DFT results

When I substituting for Se in Cu5Se2O (space group P21/m) (1 in 8) is calculated with DFT (PBEsol), the substitution energy is 0.29 eV.
When a niobium atom occupying a zirconium lattice site (site 1 of 3) in Zr5TiN6 (space group C2/m, #12) (1 out of 15) is calculated with r2SCAN meta-GGA (remark: doubtful), the substitution energy is 1.48 eV.
We ran LAK on a lead atom occupying a tin lattice site in L12 Ni3Sn (1 out of 8) (remark: doubtful: it includes the strain energy of another functional's geometry) and found that its substitution energy is 1.35 eV.
When a sulfur atom occupying a selenium lattice site (site 2 of 2) in Mg2Cd2Se3Te (space group C2, #5) (1 out of 12) is calculated with BEEF-vdW (remark: doubtful: it includes the strain energy of another functional's geometry), the substitution energy is -0.24 eV.
When Li substituting for Pd (site 1 of 3) in Sr2Pd4ZnP3 (space group C222) (1 in 12) is calculated with HSE06 hybrid DFT, the substitution energy is -0.16 eV.
When a germanium atom occupying a silicon lattice site in ThSi2-type YSi2 (space group I41/amd, #141) (1 out of 20) is calculated with HSE06 hybrid DFT, the substitution energy is 0.09 eV.
When a fluorine atom occupying an oxygen lattice site (next to 2 Al and 1 Pt) in PtAlO4 (space group I41md, #109) (1 out of 16) is calculated with r2SCAN meta-GGA, the substitution energy is -1.89 eV.
When Cd substituting for Ag (site 1 of 3) in Ag5Cu4 (space group R3) (1 in 20) is calculated with SevenNet-l3i5 (machine-learned potential), the substitution energy is -0.12 eV.
When Se substituting for As in In2Ga5As2Sb5 (space group Imm2) (1 in 4) is calculated with DFT (PBEsol) (remark: doubtful), the substitution energy is -0.09 eV.
We ran r2SCAN meta-GGA on As substituting for Ge (4-fold site) in Ca2Cu4PtGe3 (space group C222) (1 in 9) and found that its substitution energy is -0.22 eV.
We ran DFT (PBEsol) on Sn substituting for Cu in Cu2ZnGeTe4 (space group I-42m) (1 in 8) (remark: doubtful) and found that its substitution energy is 1.27 eV.
We ran SOGGA11 on a sodium atom occupying a zinc lattice site in ZnSnSb2 (space group I-42d, #122) (1 out of 8) (remark: doubtful: it includes the strain energy of another functional's geometry) and found that its substitution energy is 1.13 eV.
When Si substituting for Al (site 1 of 3) in Ag4Al3 (space group I4mm) (1 in 15) is calculated with DFT-LDA (remark: doubtful: it includes the strain energy of another functional's geometry), the substitution energy is 0.58 eV.
When a tellurium atom occupying an antimony lattice site in InGaPSb (space group P3m1, #156) (1 out of 9) is calculated with DFT (PBEsol) (remark: doubtful), the substitution energy is 0.05 eV.
We ran r2SCAN meta-GGA on an arsenic atom occupying a silicon lattice site in Mg2Si (space group Pnma, #62) (1 out of 16) and found that its substitution energy is -1.52 eV.
We ran DFT-LDA on a strontium atom occupying a lutetium lattice site in fergusonite LuNbO4 (1 out of 4) (remark: doubtful: it includes the strain energy of another functional's geometry) and found that its substitution energy is 4.38 eV.
When Si substituting for Ge in La3GeSe2 (space group C2/m) (1 in 5) is calculated with DFT (PBEsol), the substitution energy is 0.41 eV.
When a nickel atom occupying a carbon lattice site in SiC2N4 (space group Pn-3m, #224) (1 out of 16) is calculated with DFT-LDA (remark: doubtful: it includes the strain energy of another functional's geometry), the substitution energy is 4.44 eV.
When a zinc atom occupying a platinum lattice site (5-fold site) in Sr3Pt4Ga7 (space group P-1, #2) (1 out of 8) is calculated with r2SCAN meta-GGA, the substitution energy is 1.71 eV.
When an indium atom occupying a cadmium lattice site (site 1 of 3) in Cd6S5Se (space group P-4m2, #115) (1 out of 12) is calculated with SevenNet-0 (machine-learned potential), the substitution energy is -0.05 eV.
We ran r2SCAN meta-GGA on a silicon atom occupying an aluminum lattice site (11-fold site) in CrPt2Al4 (space group C2/m, #12) (1 out of 24) (remark: doubtful: it includes the strain energy of another functional's geometry) and found that its substitution energy is 1.09 eV.
When Se substituting for S in Y8CTe3S3 (space group R-3m) (1 in 6) is calculated with r²SCAN+SOC (remark: doubtful: it includes the strain energy of another functional's geometry), the substitution energy is 0.62 eV.
When a gallium atom occupying a zinc lattice site (site 1 of 2) in Sn3ZnO4 (space group Amm2, #38) (1 out of 4) is calculated with TM (remark: doubtful: it includes the strain energy of another functional's geometry), the substitution energy is -0.05 eV.
We ran HSE06 hybrid DFT on an antimony atom occupying a phosphorus lattice site (site 2 of 2) in Mg2Si2P3As (space group C2, #5) (1 out of 12) (remark: doubtful: it includes the strain energy of another functional's geometry) and found that its substitution energy is 1.10 eV.
We ran HSE06 hybrid DFT on a silver atom occupying a nickel lattice site in B2 NiAl (1 out of 16) and found that its substitution energy is 1.79 eV.
We ran HSE06 hybrid DFT on Ag substituting for Ca in Ca2TeF2 (space group I4/mmm) (1 in 10) (remark: doubtful: it includes the strain energy of another functional's geometry) and found that its substitution energy is 4.49 eV.
When a cadmium atom occupying an indium lattice site in Yb2InGe2 (space group P4/mbm, #127) (1 out of 6) is calculated with r²SCAN+SOC (remark: doubtful: it includes the strain energy of another functional's geometry), the substitution energy is 0.15 eV.
When a gallium atom occupying a carbon lattice site in CN (space group Pnnm, #58) (1 out of 32) is calculated with DFT-LDA (remark: doubtful: it includes the strain energy of another functional's geometry), the substitution energy is 4.50 eV.
We ran r²SCAN+D3(BJ) on an arsenic atom occupying a selenium lattice site (6-fold site) in Sb2SeTe2 (space group P-1, #2) (1 out of 6) and found that its substitution energy is 1.00 eV.
We ran SCAN+rVV10 on an iridium atom occupying a molybdenum lattice site in A15 Mo3Si (space group Pm-3n, #223) (1 out of 24) (remark: doubtful: it includes the strain energy of another functional's geometry) and found that its substitution energy is 0.73 eV.
When a mercury atom occupying a zinc lattice site (site 1 of 3) in SrZn11 (space group I41/amd, #141) (1 out of 22) is calculated with r²SCAN+SOC (remark: doubtful: it includes the strain energy of another functional's geometry), the substitution energy is 0.06 eV.
When a rubidium atom occupying a potassium lattice site (site 1 of 2) in KTe (space group P-62m, #189) (1 out of 18) is calculated with r2SCAN meta-GGA, the substitution energy is 0.02 eV.